{"formula": "splitting of surface-bound SiH3Br into surface-bound SiH3 and one bromine adatom on the molybdenum/silicon-terminated (110) face of tetragonal MoSi2", "xc": "optB88-vdW//rev-vdW-DF2", "remark": "not checked against measurements", "reaction energy (each species adsorbed separately) [eV]": -0.16}
{"formula": "Si(100)-(2×1) with the dangling bond of every dimer atom saturated by one Cl", "case": "B atom (in BH3; bonded to 3 H, and to 2 Si of the surface) of reacted BH3 (inserted into a surface Si-Si bond), 0.85 nm⁻² coverage", "xc": "PBEsol ΔSCF on r2SCAN+rVV10 geometries", "remark": "not checked against measurements; other products may be lower", "core-level B 1s binding-energy shift (relative to B bonded to 3 H in gaseous BH3) [eV]": -4.22}
{"formula": "gaseous Cr(CO)4(CNMe)⁻", "case": "doublet, anion of: tetracarbonyl(methyl isocyanide)chromium", "xc": "ωB97X-D3(BJ)", "shortest Cr-C distance (center to ligand) [Å]": 1.811, "longest Cr-C distance (center to ligand) [Å]": 1.895, "smallest C-Cr-C angle [degrees]": 88, "largest C-Cr-C angle [degrees]": 173}
{"formula": "gaseous WCl4(OiPr)2", "case": "name: tetrachlorodiisopropoxotungsten", "xc": "ωB97X-D3(BJ)", "zero-point energy [eV]": 5.569}
{"formula": "amorphous form of In2O3", "case": "O atom (bonded to 4 In; 3.50 Å from the defect) at interstitial H (charge +1; as a hydroxyl; nearest metals In at 2.4 Å, In at 2.7 Å, In at 2.7 Å, In at 2.8 Å and In at 2.8 Å)", "xc": "HSE06 on r2SCAN geometries", "remark": "such values missed their lab check; a learned potential made the glass", "quadrupole coupling C_Q of ¹⁷O [MHz]": -1.01}
{"formula": "BAs (F-43m) with Si on 6.25% of the As sites (2.3×10²¹ cm⁻³)", "case": "periodic array of neutral dopants, at the undoped r2SCAN lattice, no spin-orbit coupling", "xc": "LAK on r2SCAN geometries", "remark": "the same calculation in HSE06 missed its lab check", "computed change in the band gap on doping (between the host-like band edges) [eV]": -0.075}
{"formula": "nitrided SiO2 on the polar faces of 4H-SiC", "case": "O vacancy with added H (charge 0; spin moment 1 μB; 1.6 Å into the amorphous SiO2 from the interface at the Si face (0001) of 4H-SiC; nearest its centre are Si at 0.7 Å, O at 1.5 Å and O at 1.5 Å) in a stack", "xc": "PBEsol on HSE06 geometries", "remark": "atoms' shifts narrowly missed their lab check; one small model of the interface; a lower structure may be missing", "initial-state Si 2p binding-energy shift caused by the defect (one atom 3.2 Å from the defect's centre) [eV]": -0.28, "initial-state O 1s binding-energy shift caused by the defect (one atom 3.2 Å from the defect's centre) [eV]": 0.09, "initial-state C 1s binding-energy shift caused by the defect (mean over 2 atoms 3.6 Å from the defect's centre) [eV]": 0.17, "initial-state O 1s binding-energy shift caused by the defect (one atom 3.6 Å from the defect's centre) [eV]": -0.01, "initial-state N 1s binding-energy shift caused by the defect (one atom 3.8 Å from the defect's centre) [eV]": 0.08, "initial-state O 1s binding-energy shift caused by the defect (one atom 4.7 Å from the defect's centre) [eV]": 0.03}
{"formula": "HfSiO4", "sg": "I41/amd", "case": "B on Si's site next to B on Si's site, charge -1, spin 1/2, about C1 symmetry, nucleus: B with 4 O at 1.44 to 1.63 Å, part of the defect, 1.63 Å from the atom with the most spin", "xc": "HSE06 hybrid DFT", "remark": "this charge is never the stable one; in a test radical the isotropic part was over 25% off the all-electron value", "principal ¹¹B hyperfine value (smallest in size) [MHz]": -7.42, "principal ¹¹B hyperfine value (middle in size) [MHz]": -15.5, "principal ¹¹B hyperfine value (largest in size) [MHz]": -16.3, "core-polarization part of the isotropic ¹¹B hyperfine coupling [MHz]": 1.55}